1. Li2BaGeTe4 in #121: r²SCAN formation enthalpy -1.03 eV/atom
2. CrCu3Si8P12 in #1: r²SCAN volume per atom 18.1 Å^3/atom